According to PBEsol, hexagonal Zn4ScGaO7 (P6_3/mmc) has a bulk modulus of 162 GPa. At the PBEsol level, tetragonal Ca2MgHg4Ga3 (P-4m2) shows a bulk modulus of 56 GPa. At the r2SCAN level, rhombohedral Re2CrMn3 (R-3m) shows a bulk modulus of 347 GPa. At the MACE-MPA-0 (machine-learned potential) level, Sc4RhAu2Ga (R-3m) shows a bulk modulus of 86 GPa. At the r2SCAN+D3(BJ) level, monoclinic AgH4C2N3Te2 (P2_1/c) shows a bulk modulus of 16 GPa. At the r2SCAN level, hexagonal CoCu15 (P-6m2) shows a bulk modulus of 160 GPa. At the MACE-MPA-0 (machine-learned potential) level, monoclinic CrHf2NbN4 (C2/m) shows a bulk modulus of 211 GPa. At the MACE-MPA-0 (machine-learned potential) level, tetragonal Cr7Si (I4/mmm) shows a bulk modulus of 212 GPa. According to PET-MAD-S 1.6 (machine-learned potential), trigonal Zr3TaAl2C2 (P-3m1) has a bulk modulus of 133 GPa. According to PBEsol, rhombohedral ZrNb2WC4 (R3m) has a bulk modulus of 315 GPa. According to PET-OMat-S (machine-learned potential), rhombohedral CdAlSbSe (R3m) has a bulk modulus of 45 GPa. At the r2SCAN level, orthorhombic Cd3STe2 (Imm2) shows a bulk modulus of 46 GPa. At the HSE06 level, tetragonal Ba2CoPtN (P4/mmm) (remark: not the ground state; doubtful) shows a bulk modulus of 71 GPa. At the rev-vdW-DF2 level, CdGeSe (P3m1) shows a bulk modulus of 36 GPa. According to SevenNet-0 (machine-learned potential), cubic LiPd2 (Fd-3m) has a bulk modulus of 117 GPa. According to SevenNet-0 (machine-learned potential), tetragonal Ge3SeTe2 (I4/mmm) has a bulk modulus of 56 GPa. At the r2SCAN level, rhombohedral Ta2Au2C (R-3m) shows a bulk modulus of 202 GPa. According to PET-MAD-S 1.6 (machine-learned potential), tetragonal V8Cd (I4/mmm) has a bulk modulus of 145 GPa. At the r2SCAN level, cubic B4As3N (P-43m) shows a bulk modulus of 169 GPa. According to HSE06, cubic CoAg7 (Fm-3m) (in the CoPd7 lattice) (remark: doubtful) has a bulk modulus of 204 GPa. According to MACE-MPA-0 (machine-learned potential), Lu4ZrSn3O14 (R-3m) has a bulk modulus of 194 GPa. At the PBEsol level, tetragonal Y2Zn2Tl (P4/mbm) shows a bulk modulus of 70 GPa. At the SevenNet-l3i5 (machine-learned potential) level, Sr2Ti2P2OF2 (I4/mmm) shows a bulk modulus of 76 GPa. At the PET-OMat-S (machine-learned potential) level, orthorhombic VFe5 (Cmmm) shows a bulk modulus of 160 GPa. According to PET-OMat-S (machine-learned potential), rhombohedral Ti3AlTe6 (R-3) has a bulk modulus of 26 GPa. According to PBEsol, tetragonal Nb7Mo (I4/mmm) has a bulk modulus of 193 GPa. According to HSE06, tetragonal ScSF (P4/nmm) has a bulk modulus of 128 GPa. At the PBEsol level, trigonal Mn6C (P-31m) shows a bulk modulus of 310 GPa. According to MACE-MPA-0 (machine-learned potential), hexagonal ScNi3Si2 (P6/mmm) has a bulk modulus of 145 GPa. At the PET-MAD-S 1.6 (machine-learned potential) level, hexagonal ZrAgAl (P-62m) shows a bulk modulus of 114 GPa. According to r2SCAN+rVV10, rhombohedral Ba2SBr2 (R-3m) has a bulk modulus of 19 GPa. At the MACE-MPA-0 (machine-learned potential) level, Ag3Rh3Ni6Al4 (Cm) shows a bulk modulus of 151 GPa.